## dissociation of adsorbed AlH(CH3)2Cl into adsorbed Al(CH3)2Cl and H on the Al/Ru-terminated RuAl(110) surface
r²SCAN+rVV10//rev-vdW-DF2 results
remark: the same calculation in rev-vdW-DF2 missed its lab check; the saddle is mainly another motion than the bond's breaking; the slab's lower magnetic state isn't used; further bonds break past the saddle
reaction barrier measured from the adsorbed reactant: 0.14 eV

## hydroxylated monoclinic HfO2(-111), with 2.3 terminal OH, 2.3 bridging OH and 2.3 H2O per nm², O atom (bonded to H and C; accepting an H bond from O, donating an H bond to O) of intact adsorbed hexafluoroacetylacetone (enol), coverage 0.76 per nm²
r²SCAN ΔSCF on r²SCAN+rVV10 geometries results
remark: not checked against measurements; at best metastable, as a reacted form is lower; a bond of the surface opens
oxygen 1s core-level binding-energy shift relative to O bonded to H and C in gaseous Hhfac: -2.84 eV
initial-state part of the O 1s shift (relative to O bonded to H and C in gaseous Hhfac): -1.76 eV
final-state (screening) part of the O 1s shift (relative to O bonded to H and C in gaseous Hhfac): -1.08 eV

## Ge(100) (2×1) surface with two H per dimer, one on each dimer atom, reaction Ge-H* + InMe3 → Ge-Me* + InHMe2 (ligand's swap with surface hydrogen), in-plane supercell area 1.28 nm²
transition-state theory on r²SCAN+rVV10 results
remark: not checked against measurements
lg(r/s⁻¹) per free surface site, gas → TS, 1 Torr, 100 °C: -9.7
lg(r/s⁻¹) per free surface site, gas → TS, 1 Torr, 200 °C: -7.7
lg(r/s⁻¹) per free surface site, gas → TS, 1 Torr, 300 °C: -6.4
lg(r/s⁻¹) per free surface site, gas → TS, 1 Torr, 400 °C: -5.4
log10 k (s⁻¹) for barrier crossing from the adsorbed state, 100 °C: -3.9
log10 k (s⁻¹) for barrier crossing from the adsorbed state, 200 °C: -0.5

## clean Ni(111), surface Ni atom (bonded to 9 Ni, and to C and Co of the adsorbate; 0.1 Å above the adsorbate-free surface's top heavy atom) beside the adsorbed product of the step CoCp(CO)2 → Co(C5H5)(CO)* + CO*, adsorption density 1.20 nm⁻²
r²SCAN+rVV10 results
remark: the product may have lower forms
minimum Ni–Ni bond length: 2.42 angstrom
max. Ni-Ni bond distance: 2.52 angstrom
bond length between surface Ni and adsorbate C: 2.00 angstrom
bond length between surface Ni and adsorbate Co: 2.46 angstrom

## the reaction Ni(CH3C(CH2)CH3)(tmeda)Cl* → Ni(tmeda)Cl* + CH3C(CH2)CH3* on Al-terminated NiAl(100), tmeda: tetramethylethylenediamine
harmonic transition-state theory on rev-vdW-DF2 results
remark: this method missed its lab check on barriers; no saddle, as the path falls straight to the products; a reactant or product has no intact minimum
300 °C reverse rate constant per site at unit coverages, log10(k/s⁻¹): -5.6

## clean hexagonal La2O3(0001) surface, ligand transfer O* + SOCl2 → O-SOCl* + Cl*, which hands Cl to a top La atom (originally bonded to 6 O), 1.20 nm² slab cell
RPBE//r²SCAN+rVV10 results
remark: not checked against measurements; the ligand ends on another atom
ΔE (separated reactants → product, best site): -1.48 eV

## bare Al(111), C atom (in C6O5W; bonded to O and W; one of 5 alike) of reacted W(CO)6 (split into C6O5W (on Al) and O (on Al)), coverage 0.91 per nm²
RPBE ΔSCF on r²SCAN+rVV10 geometries results
remark: its lab check passed, but had no case like this; other products may be lower
C 1s binding energy (referenced to the Fermi level, calibrated to one measured line): 285.86 eV

## amorphous InGaZnO_x (In/Ga/Zn molar ratio 5/1/6), Zn atom (bonded to 4 O at 1.93 to 2.02 Å), pristine, quenched model 6
r²SCAN with semicore states results
remark: such values missed their lab check; a learned potential made the glass
electric quadrupole interaction constant C_Q(⁶⁷Zn): 19.3 MHz

## rhombohedral LaAlO3, pair made of a Ca atom occupying a La lattice site and a Mg atom occupying an Al lattice site, ground-state configuration in each charge state
HSE06 results
remark: rough, as the host's stress is far from linear; not checked against measurements
formation energy change ΔE_form of the defect in charge state 0 for a -1.5% hydrostatic change in cell volume: 148 meV
formation energy change ΔE_form of the defect in charge state 0 for a +1.5% hydrostatic change in cell volume: -154 meV
strain-induced shift in formation energy for the lowest-energy defect orientation, uniaxial stress along [100], -1% strain, q = 0: -12 meV

## the intermediate in the aqueous cleavage of the Si-Ge bond of Si(GeH3)2(OH)-GeH3 (a cluster model of SiGe) by water (helped by H3PO4), 3 further explicit waters, etchant at 1 mol/L, direct path with no adduct; at this point: with the bond broken and a new group on the center
ωB97M-V/SMD//B3LYP-D4 results
IAO-derived charge of the silicon center: 1.08 e
q_IAO(leaving Ge): -0.33 e

## aqueous oxidation of the Si-Si bond of Si(OH)-Si at a corner of a ten-atom cage cut from silicon and capped with H, as on a (111) face (a cluster model of silicon) by peracetic acid with HF, microsolvated by 3 additional waters, 1 M etchant with its components preassociated, oxidation via a stepwise route
ωB97M-V/SMD//B3LYP-D4 results
remark: this method missed its lab check
ΔG of the reactant complex vs. separated reactants (25 °C): 15.4 kJ mol⁻¹
relative Gibbs free energy of TS1 (Si-O bond forming and 2 H transfers, 25 °C, separated reactants set to zero): 78.1 kJ mol⁻¹
G_rel of the intermediate (adduct, 25 °C, separated reactants as reference): 67.2 kJ mol⁻¹
relative free energy ΔG of transition state 2 (Si–O formation with rupture of Si–Si and O–O) at 25 °C with the separated reactants taken as zero: 88.1 kJ mol⁻¹
relative Gibbs energy of the post-reaction complex (25 °C, separated reactants as zero): -486.4 kJ mol⁻¹

## diffusion of the interstitial N in bulk MnP-type NiSi
RPBE results
remark: not checked against measurements
energy barrier for migration: 0.73 eV

## Y2Si2O7 glass, reaction Si-O + HF → Si-F + H-O of one molecule with one Si-O bond, one 1.64 Å bond selected for a low-lying TS, attacked Si [4 O], leaving O [1 Si, 2 Y], angles 106°, 147° to the bond, product
r²SCAN+rVV10 results
remark: a learned potential made the glass; other bonds change too; the molecule splits at another bond first
Bader charge on the attacked Si atom: 3.26 e
Bader effective charge of the departing O atom: -1.36 e
Bader charge on the F atom of the molecule: -0.88 e
partial charge (Bader) on the transferred H: 0.65 e

## hexagonal SiC(10-10) slab in P6_3mc, no. 186, 6H polytype, 16.0 Å slab, relaxed in the 1×1 cell, a cut that shares one atomic plane's atoms between the two sides, with Si and C outermost on both sides, for the outermost C atom
r2SCAN results
remark: may depend on the slab's thickness
outward displacement from the ideal bulk position: -0.10 angstrom
magnitude of the lateral shift from the unrelaxed bulk position: 0.07 angstrom
Bader charge: -2.52 e
nearest C–Si separation: 1.716 angstrom
magnetic moment on the atom: 0.01 Bohr magnetons

## Rh/Pt(111) (single adatom)
transition-state theory on r²SCAN+rVV10 results
remark: this method missed its lab check on barriers; only a scale, as the barrier is under 3 kT
hop frequency per pathway in the easiest direction at 400 °C: 1e+11 s⁻¹

## a-In-Zn-O (cation ratio In:Zn = 1:2), In atom (bonded to 6 O; 3.06 Å from the defect) at interstitial H (charge -1; as a hydroxyl; nearest metals Zn at 2.4 Å, Zn at 2.5 Å, In at 2.9 Å, Zn at 3.0 Å and In at 3.1 Å)
r2SCAN results
remark: such values missed their lab check, which had only other elements; a learned potential made the glass; it may ionize in a larger cell; metals trap two of the electrons, and in HSE06 such forms are almost never as stable as charge +1; includes a lasting rearrangement of the glass
C_Q(¹¹⁵In): 145 MHz
asymmetry parameter of the nuclear quadrupole interaction: 0.55

## wurtzite ZnO in P6_3mc, no. 186, As atom occupying a Zn lattice site, net magnetization 1 μB (q = +2), 0 μB (q = +1)
DD-r²SCAN results
remark: one charge is never the lowest (negative U)
(2+/+) charge transition level above the VBM: 1.59 eV
(2+/+) charge transition level below the CBM: 1.76 eV

## a-In-Zn-O (cation ratio In:Zn = 1:3), Zn atom (bonded to 4 O; 3.49 Å from the defect) at an O vacancy (charge +2; the missing O was bonded to 2 In and 1 Zn; nearest metals In at 2.4 Å, In at 2.4 Å, Zn at 2.7 Å, Zn at 3.0 Å and Zn at 3.4 Å)
r2SCAN results
remark: not checked against measurements; a learned potential made the glass; without the cell's charged background, about 0.2 eV higher per unit of positive charge; with the core hole its sign may differ
Zn 1s binding energy shift in the initial-state approximation, relative to the Zn mean in the pristine film: -0.34 eV
ΔEB(Zn 1s, initial state) with respect to the same site in the defect-free cell: -0.18 eV

## (101) face of alpha-cristobalite SiO2 carrying 4.9 hydroxyls per square nanometre as single silanols, surface O atom (bonded to H and Si, and to Hf of the adsorbate; level with the adsorbate-free surface's top heavy atom) beside the adsorbed product of the step O-Hf(NEtMe)3* + AcOH → O-Hf(NEtMe)2(OAc)* + HNEtMe (earlier: Hf(NEtMe)4 binds at O-H and loses NEtMe as HNEtMe), adsorption density 0.61 nm⁻²
HSE06 ΔSCF on r²SCAN+rVV10 geometries results
remark: its lab check passed, but had no case like this; the product may have lower forms
O 1s core ionization energy (relative to the vacuum level of the surface with no adsorbate, calibrated using one experimental peak): 538.84 eV
XPS chemical shift of O 1s from the substrate component: 0.89 eV

## a Si dangling bond (backed by two Si and one O) near the interface of HfO2/nitrided SiO2 on Si(001), 0.4 Å into the Si from interface 1, the upper (001) face of Si against SiO2, total charge 0, reaction: Si• + H2 → Si-H + H
LC-ωPBE results
remark: one path at one site in one model; the same calculation in HSE06 missed its lab check
ΔE of reaction, isolated reactants to isolated products: 0.78 eV

## a-In-Ga-O (cation ratio In:Ga = 1:2), O atom (bonded to 3 In and 1 Ga; 3.69 Å from the defect) at interstitial H (charge +1; as a hydroxyl; nearest metals Ga at 2.3 Å, In at 2.4 Å, In at 2.6 Å, Ga at 2.7 Å and In at 2.9 Å)
HSE06 on r²SCAN geometries results
remark: such values missed their lab check; a learned potential made the glass
C_Q (e²qQ/h) of ¹⁷O: 1.42 MHz

## Zn4SeS3 in P-43m, interstitial Pd, an ordered alloy
r2SCAN results
remark: the spin is unsure; a lower state may be missing
unpaired electron count at charge +1: 1
unpaired electron count at charge 0: 0.0
m_loc(Pd), q = +1, PAW-sphere projection: 0.54 Bohr magnetons

## OH-terminated α-Al2O3(0001) with a bridging-OH coverage of 15.3 per nm², reaction O-H* + SiH2Cl2 → O-SiH2Cl* + HCl (first ligand exchange), in-plane supercell area 1.37 nm²
RPBE//r²SCAN+rVV10 results
remark: r2SCAN+rVV10 missed its lab check on barriers; the path ends above the lowest product, and the step's own rise may be far lower
Ea,overall incl. desorption (largest energy increase from any state to a later one): 1.04 eV

## gaseous Ni(OH)(dmamp)⁺, doublet, cation of: (1-dimethylamino-2-methyl-2-propoxo)(hydroxo)nickel
r²SCAN-D4//ωB97X-D3(BJ) results
electronic energy difference E(quartet) − E(doublet): 0.77 eV

## wurtzite GaN in P6_3mc, no. 186, pair made of a Cd atom occupying a Ga lattice site and a P atom occupying a N lattice site, charge 0, spin 1/2, about Cs symmetry, nucleus: Cd with 3 N at 2.12 to 2.13 Å and 1 P at 2.42 Å, part of the defect, 2.42 Å from the atom with the most spin
DD-PBE0 on HSE06 geometries results
remark: the isotropic part lacks core polarization
¹¹¹Cd isotropic hyperfine coupling constant: 276 MHz
axial hyperfine parameter b of ¹¹¹Cd (defined by A∥ = a + 2b): -75.6 MHz

## clean Cu(100), C atom (in C2H6Al; bonded to 3 H and Al) of the adsorbed product of the step AlMe3 → AlMe2* + Me*, adsorption density 0.99 nm⁻²
r²SCAN ΔSCF on r²SCAN+rVV10 geometries results
remark: its lab check passed, but had no case like this; the product may have lower forms
C 1s binding energy (referenced to the Fermi level, calibrated to one measured line): 283.28 eV

## single interstitial Rh atom in a-Zr2Al2O7, q = +3, ensemble mean over amorphous models, lowest-energy site in each
r2SCAN results
remark: this method missed its lab check; a learned potential made the glass
dNN of Rh: 1.98 angstrom

## Si0.5Ge0.5(100)-(2×1), with one Cl on each dimer atom, one impact of a neutral 25 eV Xe atom, incident along the normal, aimed at a point 0.1 Å from the highest Si atom, on a line that passes 0.64 Å from Cl 1.9 Å above the top and 0.10 Å from Si at the top, slab at 0 K, at the moment of the greatest force on the projectile
r²SCAN+rVV10 on r²SCAN geometries results
remark: not checked against measurements; one trajectory, not a mean
potential energy relative to the slab at rest and the projectile at infinity: 6.57 eV

## zinc-blende GaP in F-43m, Ga on P's site, charge 0, spin 1, about C3v symmetry, nucleus: Ga with 1 Ga at 2.35 Å and 3 P at 2.36 to 2.37 Å, 2.35 Å from the atom with the most spin
PBEsol on HSE06 geometries results
remark: the ground state is unsure; the isotropic part lacks core polarization
gallium-69 contact hyperfine constant: -48.7 MHz
⁶⁹Ga anisotropic hyperfine parameter b (A∥ = a + 2b): -0.49 MHz

## β-Si3N4(0001) with NH2 and NH coverages of 6.0 and 6.0 nm⁻², band of the bend of NH bonded to two Si (the highest in wavenumber of 3 such; one mode per cell) at the reacting site after the step N-H* + B2H6 → N-B2H5* + H2, 1.5 nm² per periodic cell
r²SCAN+rVV10 results
remark: such values missed their lab check in r2SCAN+rVV10; the product may have lower forms
harmonic vibrational wavenumber ν̃: 1236 1/cm
ω_harm (D in place of H): 1015 1/cm

## hafnon (HfSiO4), pair made of a N atom occupying an O lattice site and a N atom occupying an O lattice site, charge -1, spin 1/2, about C1 symmetry, nucleus: Hf with 2 N at 2.03 to 2.24 Å and 6 O at 2.15 to 2.36 Å, 2.24 Å from the atom with the most spin
HSE06 results
remark: this charge is never the stable one; the isotropic part lacks core polarization
hafnium-177 hyperfine interaction tensor eigenvalue closest to zero: -19.2 MHz
¹⁷⁷Hf A-tensor eigenvalue of intermediate magnitude: -19.8 MHz
principal component of A(¹⁷⁷Hf) with the largest absolute value: -21.3 MHz

## tetragonal TiAlN2 in I4_1/amd, no. 141, interstitial vanadium atom, ordered alloy
RPBE on r²SCAN geometries results
remark: not checked against measurements; a lower, disordered structure isn't counted; it pushes an atom of Al off its site
dissolution energy of V, referenced to bulk V: 7.77 eV